DFT results

PBEsol predicts that Y₃LuAl₂O₉ in P31m has an E_form of -3.34 eV per atom.
PBE+D3(BJ) gives a nanosheet of GaSBr in Pmmn (2-layer-thick film) a mean distance to the closest neighbouring atom of 2.459 Å, an out-of-plane distance between the outermost atoms of 13.32 Å and an avg. interlayer spacing of 7.737 Å.
SevenNet-l3i5+D3(BJ) (machine-learned potential) gives ScSbSe₂Te in R3m a volume of 26.4 Å3/atom.
LDA predicts that a nanosheet of ordered GeS₀.₂₅Te₀.₂₅Se₀.₅ (remark: doubtful) has a CBM depth below vacuum of 3.51 eV.
PET-OMat-S (machine-learned potential) predicts that the (100) facet of LiFeP in P4/nmm (3.6-Å-thick slab) has a γ_surf of 1.39 J m-2.
PET-OMAD-S (machine-learned potential) predicts that Sn2Pb2SeS3 in I4/mmm has an E_form of -0.50 eV per atom.
PBE predicts that the (001) facet of Ti₃CuAl₂ in P2/m (20.4-Å-thick slab) has a work function of 4.41 eV.
r2SCAN gives a neutral nitrogen interstitial in B2 ruthenium aluminide in Pm3̄m (32-atom supercell) a maximum atomic displacement in the host lattice of 0.329 Å.
AM05 gives the (112̄0) facet of CoCu in R3̄m (8.6-Å-thick slab) a density of electronic states g(E) within roughly 0.2 eV on either side of the Fermi level of 1.064 states/eV per atom, a spin polarization around the Fermi energy of -65.48 % and a largest on-site spin moment of 1.825 μ_B.
LDA gives the (11-20) surface of Ge2SbAuTe5 in P3m1 (8.5 Å film) a work function of 4.79 eV.
rev-vdW-DF2 gives carbon (C) in R3̄m a lattice parameter along the a axis of 2.466 Å and a lattice parameter c of 20.35 Å.
r2SCAN+rVV10 predicts that the (11-20) surface of NiAgIn3 in P3m1 (9.3 Å film) (remark: doubtful: it includes the strain energy of another functional's geometry) has a γ_surf of 0.95 J m-2.
PBE gives the (11-20) surface of HfMoN2 in P-6m2 (5.9 Å film) a density of electronic states g(E) within roughly 0.2 eV on either side of the Fermi level of 0.578 states/eV per atom.
r2SCAN gives Fe₂CoNiB₂ in Fmm2 a density of electronic states g(E) within roughly 0.4 eV on either side of the Fermi level of 0.586 states/eV per atom, a spin polarization around the Fermi energy of -50.12 % and a largest on-site spin moment of 2.304 μ_B.
PBE gives a sheet of TlF-I in P4/nmm (2 layers) a calculated energy band gap of 3.23 eV.
PBE gives indium-site tin in Pt₂CuIn in P4/mmm (25% Sn doping) a density of electronic states g(E) within roughly 0.4 eV on either side of the Fermi level of 0.266 states/eV per atom.